Calculated properties

| Crystal | Symmetry | Case | Functional | Result |
|---|---|---|---|---|
| triclinic Ag2In2SeSTe2 | P1 | - | MS-PBEl | calculated lowest direct bandgap 0.271 eV |
| rhombohedral CaMgSn2O6 | R3 | - | r2SCAN+D3(BJ) | cell volume per atom 12.1 Å3/atom |
| monoclinic YInBr6 | C2 | - | HSE06+D3 | cell volume per atom 34.5 Å3/atom |
| tetragonal Cu4Bi | I4/m | - | r²SCAN | electronic density of states near the Fermi level (within about 0.2 eV) 0.303 states/eV per atom; elastic stiffness constant C11 128.6 GPa; elastic stiffness constant C12 69.71 GPa; elastic stiffness constant C13 97.98 GPa; elastic stiffness constant C33 115.7 GPa; elastic stiffness constant C44 29.15 GPa |
| tetragonal LaTeO | I4/mmm | - | GGA-PBEsol | lowest zone-center optical phonon frequency (negative if imaginary) 48.12 1/cm; average lattice thermal conductivity at 300 K 5.689 W m-1 K-1; 300 K lattice thermal conductivity (LTC) transverse to the c axis 7.262 W m-1 K-1; κ_L,c(300 K) 2.543 W m-1 K-1; lattice thermal conductivity (κ_xx + κ_yy + κ_zz)/3 at 300 K with one isotope per element 5.773 W m-1 K-1 |
| trigonal WMoSi2C4 | P3m1 | - | r2SCAN-L | ΔE_f 0.14 eV atom⁻¹ |
| rhombohedral Sr6Ca2N4Se | R3m | biaxially strained by +0.8% in the (0001) plane | r²SCAN | lowest zone-center optical phonon frequency (negative if imaginary) 60.60 1/cm |
| orthorhombic KAu2PSe4 | I222 | under an applied pressure of 6 GPa | GGA-PBEsol | lowest zone-center optical phonon frequency (negative if imaginary) -45.15 1/cm |